First-principles data

compound & symmetry & case & theory & remark & result \\
\hline
Pt2Rh & P-3m1, trigonal & - & DFT-PBEsol & - & theoretical band gap Eg 0.00 eV \\
Sr3Ca2Bi2O2 & P-4m2, tetragonal & - & DFT-HSE06 & - & average volume per atom 27.1 Å³ per atom \\
KNaCdTe2 & I-4m2 & - & WC & - & harmonic mean of the directional hole effective masses 0.259 m0; VRH shear modulus G 4.76 GPa; E_VRH 13.21 GPa; C11 39.29 GPa; C12 9.22 GPa \\
V2MoCr & F-43m, cubic & (001)-plane biaxial strain: +1.5% & DFT-r2SCAN & without LO-TO splitting & top zone-centre optical mode 304 cm^-1 \\
RbLi2SbBr6 & R-3 & +1.6% biaxial strain in the (0001) plane & PET-MAD-S 1.6 (machine-learned potential) & - & min. optical phonon freq. at Γ (imag. as negative) 36.35 cm^-1 \\
Ta3VMo2 & P4/mmm & - & DFT-HSE06 & - & average volume per atom 16.2 Å³ per atom \\
In5Al2Sb7 & R3m, rhombohedral & - & DFT-r2SCAN & - & density 5.243 g/cm3; average nearest-neighbor distance ⟨dNN⟩ 2.763 Å; a 4.559 Å; unit-cell edge length c 78.15 Å; mean Sb-site bond distance (CN = 4) 2.792 Å \\
fluorite-type PtAl2 & Fm-3m, cubic & - & EAM (force field) & - & highest phonon frequency at q = 0 for the cell used in the calculation 292.2 cm^-1 \\